First-principles data

With HSE06 ΔSCF on r²SCAN+rVV10 geometries, we obtain for an O atom (in C4H13MoN2O; bonded to H and Mo; accepting 2 H bonds from O) of the adsorbed product of the step O-Mo(NMe2)3* + H2O → O-Mo(NMe2)2(OH)* + HNMe2 (earlier: Mo(NMe2)4 binds at O-H and loses NMe2 as HNMe2) on hydroxylated α-cristobalite SiO2(101) (single silanols, 4.9 OH/nm²) (coverage 0.61 × 10¹⁴ cm⁻²) (remark: not checked against measurements; not fully relaxed in its magnetic state; the product may have lower forms) a core-level O 1s binding-energy shift (relative to O bonded to 2 H in gaseous H2O) of -2.37 eV.
With LAK on r²SCAN geometries, we obtain for an O atom (bonded to 1 In and 3 Zn; 2.93 Å from the defect) at an O vacancy holding one H (charge +1; as H on metal; the missing O was bonded to 2 In and 2 Zn; nearest metals Zn at 2.0 Å, In at 2.2 Å, Zn at 2.3 Å, In at 2.4 Å and In at 2.8 Å) in amorphous In-Zn-O with In:Zn = 1:5 (remark: such values missed their lab check; a learned potential made the glass) a quadrupole coupling C_Q of ¹⁷O of -1.90 MHz.
Calculations on the gas-phase dissociation Te(NEt2)(OH) → Te(OH) + NEt2 with PBE0-D3(BJ)//ωB97X-D3(BJ) (remark: not checked against measurements) yield a bond dissociation energy at 0 K of 1.89 eV.
Calculations on the etch step (*N)3Si(NH2) + HF(g) + H2O(g) → (*N)3SiF + H2O(g) + NH3(g) (HF replacing NH2, with H2O as the proton's relay) on (10-10) surface of β-Si3N4 terminated by NH2 (4.5 nm⁻²) and NH (4.5 nm⁻²) (supercell cross-section 1.32 nm²) with r²SCAN+rVV10 (remark: a proton is already shared or passed in the adsorbed state) yield a zero-point correction to the activation barrier (from the adsorbed state) of -0.04 eV and a zero-point correction to the co-adsorption energy of both molecules before reaction of 0.21 eV.
Calculations on phosphorus on the carbon site paired with magnesium on the silicon site in 4H-silicon carbide (4H polytype, charge +1, nearly C3v symmetry, local vibrational mode: the 3rd highest of 3, mostly of atoms other than the defect's Mg, 2-fold degenerate, in a phonon gap) with r²SCAN (remark: its lab check passed, but had no case like this; the ground state's spin is unsure) yield a harmonic wavenumber of 670 cm-1 and a harmonic wavenumber (96-site cell, one k-point) of 696 cm-1.
With r²SCAN, we obtain for palladium on the strontium site in tausonite (strontium titanate) (remark: the spin is unsure) a local moment on the Pd atom (charge -1, in its PAW sphere) of 0.80 μB.
With r²SCAN+rVV10, we obtain for the reaction Si-H* + Ge2H6 → Si-GeH3* + GeH4 (ligand exchange on a hydrogen-ended surface; GeH3 = germyl) on H-terminated Si(100)-(2×1) with one H per dimer atom (slab area 1.18 nm² per cell) (remark: not checked against measurements) an adsorption energy before reaction (negative if bound) of -0.36 eV, a reaction energy (from the separated reactants to the separated products) of 1.20 eV, a reaction energy (from the separated reactants to the separated products, at the best site found) of -0.15 eV, a reaction energy (from the separated reactants to the adsorbed products, before desorption) of 1.02 eV and a desorption energy of the gaseous product of 0.18 eV.
With r²SCAN+rVV10, we obtain for the etch step (*Ge)(*GeH)GeF2 + H2O(g) → (*GeH)GeF2(OH) + *GeH (H2O breaking the Ge-Ge back bond; once the site has reacted with 1 HF) on Ge(110), with one H on each top Ge atom (1.36 nm² cell) (remark: the saddle covers only part of the step) a change in the cell's outward dipole (at the transition state, from the surface before the step) of 0.05 e Å, a Hirshfeld charge of the reacting O atom (at the transition state) of -0.14 e and a Hirshfeld charge of the reacting H atom (at the transition state) of 0.11 e.
With RPBE//rev-vdW-DF2, we obtain for surface reaction Rh(CH3C(O)CHC(CH2)O)(CO)2* = Rh(CO)2* + CH3C(O)CHC(CH2)O* at Rh(100) (remark: this method puts whole depositions too far uphill) a reaction energy (each species adsorbed separately) of -0.19 eV.
Calculations on solid C10H20ClN2Sb (SMILES CC(C)(C)[N]1C=C[N](C(C)(C)C)[Sb]1[Cl]) (crystal type: molecular, space group: Pbca, formula units per cell: 8) with PBE0-D4//rev-vdW-DF2 (remark: the same calculation in rev-vdW-DF2 missed its lab check on differences between like compounds; melting and decomposition are ignored; the crystal's bond lengths may be wrong, to judge by measurements; the molecule's bonding changes as it leaves the crystal) yield a log10 of the vapor pressure in Pa (25 °C) of -0.8, a log10 of the vapor pressure in Pa (100 °C) of 2.6, a log10 of the vapor pressure in Pa (150 °C) of 4.2, a log10 of the vapor pressure in Pa (200 °C) of 5.4 and a sublimation temperature at a vapor pressure of 1 Torr of 361 K.
With RPBE at r²SCAN's lattice, we obtain for a phosphorus-on-indium antisite defect paired with oxygen on the phosphorus site in zinc-blende indium phosphide (charge +1, C3v symmetry, local vibrational mode: the highest of 7 found about its light atoms, 2-fold degenerate) (remark: further local modes may be missing) a harmonic wavenumber (64-site cell, one k-point) of 414 cm-1.
Calculations on the etch step *Al + *NH2 + HCl(g) → *Al-Cl + NH3(g) (HCl turning NH2 into NH3; once the site has reacted with 1 HCl) on AlN(10-10), with one F on each top Al and one H on each top N (0.93 nm² cell) with HSE06-D3(BJ)//r²SCAN+rVV10 (remark: not checked against measurements; a higher saddle may lie on the way; includes the relief of any strain from the step before; the saddle covers only a later part of the step; the saddle covers only part of the step) yield a reverse barrier (from an intermediate) of 3.40 eV.
Calculations on SiH4 adsorbed on Si/Ti-terminated C54-TiSi2(131) (axes a < b < c) with r²SCAN+rVV10//rev-vdW-DF2 (remark: the same calculation in rev-vdW-DF2 missed its lab check on binding energies; some starts fell apart, so it may be short-lived) yield a harmonic free energy of adsorption at 10 Pa (200 °C) of -0.05 eV, a harmonic free energy of adsorption at 10 Pa (300 °C) of 0.19 eV and a harmonic free energy of adsorption at 10 Pa (400 °C) of 0.42 eV.
Calculations on a missing phosphorus atom paired with magnesium on the gallium site in zinc-blende gallium phosphide (charge -1, spin 1/2, about Cs symmetry, nucleus: Mg with 3 P at 2.52 to 2.55 Å, part of the defect, 3.28 Å from the atom with the most spin) with DD-PBE0 on HSE06 geometries yield a quadrupole coupling eQVzz/h of ²⁵Mg of 5.21 MHz and a net spin on the atom (in its Voronoi cell) of 0.047 electrons.
With ωB97M-V//r²SCAN+rVV10, we obtain for the ligand transfer F* + AlCl2(CH3) → Cl* + AlFCl(CH3), which hands Cl to a top Al atom (originally bonded to 3 O and 3 F) on fluorine-passivated α-Al2O3(0001) with 15.3 fluorine atoms per nm² (1.37 nm^2 surface supercell) (remark: not checked against measurements) an adsorption energy before reaction (negative if bound) of -0.42 eV and a reaction energy (from the separated reactants to the separated products, in the surface's lowest form found) of 0.83 eV.
With r²SCAN+rVV10, we obtain for RuCp2 adsorbed on GaN(0001), with three F for every four top Ga atoms (intact molecule, surface coverage 0.95 nm^-2) (remark: the slab has an unscreened polarization field; a bond of the surface opens) a net Bader charge on the adsorbate of 0.45 e and a vacuum level shift on adsorption of -1.47 eV.
Calculations on an O vacancy with 2 F atoms added near the interface between orthorhombic Hf0.5Zr0.5O2(100) and amorphous SiO2 (in the amorphous SiO2, 5.7 Å away from interface 1) with HISS (remark: one site in one model; includes a wider rearrangement of the stack; not checked against measurements) yield a passivation reaction energy (negative if exothermic) exchanging atoms with F2 molecules (Fermi level at mid-gap of orthorhombic Hf0.5Zr0.5O2) of -9.16 eV and a passivation reaction energy (negative if exothermic) from 2 HF, releasing H2 (Fermi level at mid-gap of orthorhombic Hf0.5Zr0.5O2) of -3.08 eV.
With r²SCAN + one-dimensional multiphonon theory with HSE06 coupling, we obtain for Rh on Ti's site in rutile TiO2 (P42/mnm) (net spin 1 μB at charge 0 and 0 μB at charge -1) (remark: depends on the cell's size; other routes probably dominate; such values missed their lab check badly, and real capture can be far faster) a direct multiphonon capture cross-section at 300 K (electron capture at charge 0) of 3.8e-22 cm².
Calculations on Mo(CH2CHCHCH2)3* dissociation to Mo(CH2CHCHCH2)2* + CH2CHCHCH2* on CH2CHCHCH2-precovered Mo(110) (1.7 CH2CHCHCH2 nm⁻²) (cell cross-section 1.75 nm^2) with RPBE//rev-vdW-DF2 (remark: the barrier may be far too high, as the path may not begin at the reactant's lowest pose; a lower path, on which other bonds change too, may exist; only an estimate, as no saddle converged) yield an activation barrier from the adsorbed reactant of 1.61 eV.
Calculations on gaseous Mo(EtCp)(CO) (name: carbonyl(ethylcyclopentadienyl)molybdenum) with G0W0@ωB97X-D3(BJ)//ωB97X-D3(BJ) (remark: not checked against measurements) yield a binding energy of occupied level 7 (counted from the highest, with levels of like energy grouped) of 12.3 eV, a binding energy of occupied level 8 (counted from the highest, with levels of like energy grouped) of 12.8 eV, a binding energy of occupied level 9 (counted from the highest, with levels of like energy grouped) of 13.3 eV, a binding energy of occupied level 10 (counted from the highest, with levels of like energy grouped) of 13.6 eV, a binding energy of occupied level 11 (counted from the highest, with levels of like energy grouped) of 13.7 eV and a binding energy of occupied level 12 (counted from the highest, with levels of like energy grouped) of 13.7 eV.
Calculations on the reaction Hf-O + NH3 → Hf-NH2 + H-O of one molecule with one Hf-O bond in amorphous-phase HfAl2O5 (at one 1.95 Å bond picked for a low transition state, with the attacked Hf bonded to 6 O, and the leaving O to 1 Al and 1 Hf at an angle of 161° to the bond, in the product) with r²SCAN+rVV10 (remark: a learned potential made the glass; other bonds change too; the attacked bond doesn't fully break) yield a Bader charge of the attacked Hf of 2.63 e, a Bader charge of the leaving O of -1.37 e, a Bader charge of the molecule's N of -1.60 e and a Bader charge of the transferred H of 0.61 e.
Calculations on the reaction 1/2 I2(g) → I(surface) on Ru(10-10) surface carrying 2.2 adsorbed iodine atoms per nm², with no termination before adsorption (0.92 nm^2 surface supercell) with RPBE//r²SCAN+rVV10 (remark: r2SCAN+rVV10 missed its lab check; r2SCAN+rVV10's magnetism here may be an artefact) yield a mean reaction energy (from zero up to this coverage) of -1.90 eV and a mean reaction energy (from 1.1 per nm² up to this coverage) of -1.89 eV.
Calculations on a missing oxygen atom paired with lanthanum on the hafnium site in ordered Hf0.5Zr0.5O2 (Pc) (polar orthorhombic phase, Hf and Zr in alternate (001) planes, charge +2, spin 1/2, on the O site with 2 Hf and 1 Zr at a mean 2.11 Å, about C1 symmetry, nucleus: O with 2 Hf at 2.14 to 2.20 Å, 1 Zr at 2.28 Å and 1 O at 2.33 Å, with the most spin) with DD-PBE0 on HSE06 geometries (remark: the defect's images may have set the spin's place) yield an isotropic ¹⁷O hyperfine coupling a of -48.9 MHz, an axial ¹⁷O hyperfine coupling b (A∥ = a + 2b) of -96.8 MHz, a quadrupole coupling eQVzz/h of ¹⁷O of -9.73 MHz and a net spin on the atom (in its Voronoi cell) of 0.615 electrons.
With RPBE, we obtain for one adsorbed C atom on an Ag(100) substrate (remark: not checked against measurements) an adsorption energy from the free atom (negative if bound) of -3.783 eV.
With ωB97M-V//ωB97X-D3(BJ), we obtain for gaseous Pt(CH3CH2O)F5 a ground-state spin multiplicity of 3.
With binary-encounter-Bethe (BEB) theory on G0W0 levels//ωB97X-D3(BJ), we obtain for gaseous CoMe (name: methylcobalt) (remark: not checked against measurements) an electron-impact ionization rate coefficient (Maxwellian electrons, kT = 2 eV) of 5.1e-16 m³/s, an electron-impact ionization rate coefficient (Maxwellian electrons, kT = 3 eV) of 2.9e-15 m³/s, an electron-impact ionization rate coefficient (Maxwellian electrons, kT = 5 eV) of 1.4e-14 m³/s and an electron-impact ionization rate coefficient (Maxwellian electrons, kT = 10 eV) of 6.2e-14 m³/s.
Calculations on the band of the antisymmetric Zn-O stretch of O bonded to Mo and three Zn (mixed with the antisymmetric Mo-O stretch of O bonded to Mo and three Zn; the higher in wavenumber of 2 such; one mode per cell) at the reacting site after the step MoO2Cl2 → MoO2Cl* + Cl* on bare wurtzite ZnO(10-10) (supercell cross-section 1.3 nm²) with rev-vdW-DF2 (remark: not checked against measurements; the product may have lower forms; less sure, as it couples to atoms that were held) yield an infrared intensity (per cell, field normal to the surface) of 0.0 km/mol.
With binary-encounter-Bethe (BEB) theory on G0W0 levels//ωB97X-D3(BJ), we obtain for gaseous AlH(NEt2) (name: (diethylamido)hydridoaluminium) (remark: not checked against measurements) a total electron-impact ionization cross section at 50 eV of 17.7 Å², a total electron-impact ionization cross section at 70 eV of 18.3 Å², a total electron-impact ionization cross section at 100 eV of 17.5 Å², a total electron-impact ionization cross section at 200 eV of 13.5 Å², a total electron-impact ionization cross section at 500 eV of 7.74 Å² and a total electron-impact ionization cross section at 1000 eV of 4.65 Å².
Calculations on a C atom (bonded to H and 3 F) of intact adsorbed CHF3 on bare monoclinic HfO2(-111) (coverage 0.76 per nm²) with PBEsol ΔSCF on r²SCAN+rVV10 geometries (remark: its lab check passed, but had no case like this; less sure, as electrons probably drifted into a level that the hole pulls down) yield a core-level C 1s binding energy (from the vacuum level of the adsorbate-free surface, calibrated to one measured line) of 297.65 eV.
With optB88-vdW//rev-vdW-DF2, we obtain for CH3CH(CH3)OH* on Ir(111) bearing 2.5 pre-adsorbed N,N′-dimethylacetamidinate (Me-amd) ligands per nm² (1.61 nm² cell, Me-amd: N,N'-dimethylacetamidinate) (remark: the same calculation in rev-vdW-DF2 missed its lab check on clean surfaces) an adsorption energy (negative if bound) of -0.94 eV.
Calculations on an O atom (of a hydroxyl; neighbours Ga at 1.95 Å (which has 4 O), Ga at 2.24 Å (5 O), In at 2.24 Å (6 O); H at 0.995 Å; 0.99 Å from the defect) at interstitial H (charge +1; as a hydroxyl; nearest metals Ga at 2.4 Å, Ga at 2.5 Å, Ga at 2.6 Å, In at 2.8 Å and Ga at 2.8 Å) in amorphous In-Ga-O with In:Ga = 1:5 with LAK on r²SCAN geometries (remark: such values missed their lab check; a learned potential made the glass) yield a quadrupole coupling C_Q of ¹⁷O of -4.23 MHz and a field-gradient asymmetry η of 0.50.
With HSE06 at r²SCAN's lattice, we obtain for a missing oxygen atom paired with aluminum on the silicon site in sinoite (disilicon dinitride oxide) (C1-symmetric defect with net charge -1) a mean distance from Al to 3 N neighbours (for the defect's Al) of 1.862 Å.